Crystal  Case  Method  Remark  Result
amorphous Ga-Zn-O with Ga:Zn = 2:1  Ga atom (neighbours O at 1.88, 1.90, 1.97 and 2.01 Å; H at 1.65 Å; nearest metal Ga at 2.94 Å; 1.65 Å from the defect) at an O vacancy holding one H (charge +1; as H on metal; the missing O was bonded to 2 Ga and 1 Zn; nearest metals Zn at 1.7 Å, Ga at 1.8 Å, Ga at 3.1 Å, Ga at 3.3 Å and Ga at 3.3 Å)  LAK on r2SCAN geometries  such values missed their lab check; a learned potential made the glass  quadrupole coupling C_Q of ⁷¹Ga -10.3 MHz; field-gradient asymmetry η 0.54
F dopant at the O site of amorphous In-Zn-O with cation ratio In:Zn = 5:1  in place of an O atom that was bonded to two Zn (1.97, 2.01 Å) and two In (2.16, 2.18 Å)  r2SCAN  a learned potential made the glass; not checked against measurements; one site in one model  Fermi level, counted upwards from the conduction band minimum, at which the ion takes two electrons and parts into a neutral O vacancy and a distant ion (charge +1) 1.37 eV
the reaction Co(tmeda)* → Co(CH3N(CH2)CH2CH2N(CH3)CH3)* + H* on Al/Co-terminated CoAl(110) precovered with 5.5 AlCl per nm²  0.91 nm² cell, tmeda: tetramethylethylenediamine  RPBE//rev-vdW-DF2  this method puts whole depositions too far uphill; an adsorbed state may be short-lived  reaction energy (each species adsorbed separately) 1.05 eV
a single Sn adatom on 4H-SiC(0001), with one H on each top Si atom  -  HSE06+D3(BJ)//r2SCAN+rVV10  the same calculation in r2SCAN+rVV10 missed its lab check on metal adatoms  adsorption energy from the free atom (negative if bound) -0.659 eV
O-vacancy–2F complex near the Al2O3/In0.5Ga0.5As(001) interface, In0.5Ga0.5As cation-terminated  distance into In0.5Ga0.5As from interface 1: 0.1 Å (upper cation-terminated (001) face of In0.5Ga0.5As, Al2O3 overlayer)  HSE06  one site in one model  net spin moment (charge state 0) 0.00 μB
sapphire (alumina)  hafnium–hydrogen defect pair (Hf_Al–H_i), charge +1, spin 1/2, about C1 symmetry, nucleus: O with 3 Al at 1.85 to 2.00 Å and 1 Hf at 1.99 Å, 2.33 Å from the atom with the most spin  PBEsol on HSE06 geometries  this charge is never the stable one  isotropic ¹⁷O hyperfine coupling a -1.64 MHz; axial ¹⁷O hyperfine coupling b (A∥ = a + 2b) -4.20 MHz; quadrupole coupling eQVzz/h of ¹⁷O 2.34 MHz; net spin on the atom (in its Voronoi cell) 0.024 electrons
a-SiO2 between two TiN(001) contacts (1.7 extra O/nm²)  Ti atom (bonded to 1 O at 1.84 Å and 5 N at 2.10 to 2.22 Å; bonded to the added O; in the electrode's outer plane) at interstitial O (1.8 Å into the amorphous SiO2 from the electrode's outer plane) in a stack  r2SCAN  one small model of the interface  Bader charge of Ti (ground state) 2.05 e
Si vacancy near the interface of nitrided SiO2 on Si0.75Ge0.25(110) strained to Si  8.5 Å from interface 1 on the Si0.75Ge0.25 side, at a site with 3 Ge and 1 Si nearest neighbours  HSE06  one site in one model; one charge is only metastable; this method missed its lab check  transition level above valence band of amorphous SiO2 (+1/0) 3.64 eV; transition level below conduction band of amorphous SiO2 (+1/0) 3.83 eV; transition level above valence band of Si0.75Ge0.25 (-2/-3) 1.14 eV; transition level below conduction band of Si0.75Ge0.25 (-2/-3) -0.24 eV; transition level above valence band of amorphous SiO2 (-2/-3) 4.90 eV; transition level below conduction band of amorphous SiO2 (-2/-3) 2.57 eV
In-Ga-Zn oxide (amorphous, 1:2:1 metal atomic ratio)  O atom (bonded to 1 In and 2 Ga; to 2 In and 2 Ga without the defect; 3.71 Å from the defect) at interstitial H (charge -1; as a hydroxyl; nearest metals Ga at 2.4 Å, Ga at 2.4 Å, In at 2.8 Å, Ga at 2.9 Å and Ga at 3.0 Å)  LAK on r2SCAN geometries  such values missed their lab check; a learned potential made the glass; it may ionize in a larger cell; metals trap two of the electrons, and in HSE06 such forms are almost never as stable as charge +1; includes a lasting rearrangement of the glass  quadrupole coupling C_Q of ¹⁷O 4.70 MHz
amorphous In-Zn oxide (In:Zn = 1:5)  Zn atom (bonded to 3 O; to 4 O without the defect; 2.37 Å from the defect) at an O vacancy (charge 0; the missing O was bonded to 1 In and 3 Zn; nearest metals Zn at 1.5 Å, Zn at 2.0 Å, Zn at 2.4 Å, In at 2.5 Å and Zn at 3.1 Å)  r2SCAN  such values missed their lab check; a learned potential made the glass  quadrupole coupling C_Q of ⁶⁷Zn 38.8 MHz; field-gradient asymmetry η 0.46
reaction Al(CH3CH(CH2)CH3)(acac)* → Al(acac)* + CH3CH(CH2)CH3* on Al/Cu-terminated θ-CuAl2(101)  acac: acetylacetonate  r2SCAN+rVV10//rev-vdW-DF2  the same calculation in rev-vdW-DF2 missed its lab check  activation barrier from the adsorbed reactant 0.94 eV
rearranged configuration of F- and NH-bearing amorphous Si3N4  one impact of a neutral 5 eV H atom, normal incidence, b(H) = 1.77 Å and b(N) = 1.30 Å, with H 0.7 Å above the top and N at it, T_s = 0 K  r2SCAN molecular dynamics  not checked against measurements; one trajectory, not a mean; a learned potential made the glass  number of the slab's bonds left broken 0.00
hydroxyl-covered monoclinic HfO2(-111) with OH densities of 2.3 nm⁻² (terminal) and 2.3 nm⁻² (bridging)  Cl atom (bonded to W, and to Hf of the surface; one of 3 alike) of intact adsorbed WCl6, 0.76 nm⁻² coverage  HSE06 ΔSCF on r2SCAN+rVV10 geometries  its lab check passed, but had no case like this; at best metastable, as a reacted form is lower; a bond of the surface opens  core-level Cl 2p3/2 binding energy (from the vacuum level of the adsorbate-free surface, calibrated to one measured line) 204.00 eV
Si dangling bond back-bonded to three C atoms near the interface of SiO2 on the polar (0001) and (000-1) faces of 4H-SiC  0.8 Å into the 4H-SiC from interface 1, the Si face, (0001), of 4H-SiC against SiO2, total charge 0, reaction: Si-H + H′2 → Si-H′ + HH′  RPBE  one path at one site in one model; an end point may not be fully relaxed; the products have a lower arrangement; the same calculation in HSE06 missed its lab check  energy of the final state relative to the neutral passivated site alone and H2 in the gas 0.41 eV
fragmentation of surface-bound Al(C2H5)3 into Al(C2H5)2 and C2H5 adsorbates on Al-terminated Al3Ta(110) after preadsorption of 7.2 × 10¹⁴ Cl atoms/cm²  surface cell area 1.4 nm²  harmonic transition-state theory on r2SCAN+rVV10//rev-vdW-DF2  the same calculation in rev-vdW-DF2 missed its lab check on clean surfaces' barriers; the barrier may be far too high, as the path may not begin at the reactant's lowest pose; the surface itself rearranges; counts from the reactant's rearranged layer; the top may be too high, as its layer is in a higher form than the reactant's; may include a further rebuilding of the surface; any barrier to entering the layer is left out; may be too fast, as any rise to the separated fragments isn't counted  log10 of the reaction probability per collision from the gas (300 °C, if the layer doesn't block it) -5.9
In-Ga-Zn oxide (amorphous, 1:1:4 metal atomic ratio)  metal atom (of those within 4 Å) whose 1s level changes most at an O vacancy (charge +2)  HSE06 ΔSCF on r2SCAN geometries  not checked against measurements; a learned potential made the glass; without the cell's charged background, about 0.2 eV higher per unit of positive charge; some sites include a lasting rearrangement of the glass  core-level In 3d binding-energy shift (relative to its element's mean in the defect-free film, mean over 6 sites where that is In) 0.50 eV; core-level In 3d binding-energy shift (relative to its element's mean in the defect-free film, lowest of 6 sites where that is In) 0.27 eV; core-level In 3d binding-energy shift (relative to its element's mean in the defect-free film, highest of 6 sites where that is In) 0.72 eV; core-level Zn 2p binding-energy shift (relative to its element's mean in the defect-free film, mean over 17 sites where that is Zn) 0.76 eV; core-level Zn 2p binding-energy shift (relative to its element's mean in the defect-free film, lowest of 17 sites where that is Zn) -0.16 eV; core-level Zn 2p binding-energy shift (relative to its element's mean in the defect-free film, highest of 17 sites where that is Zn) 1.20 eV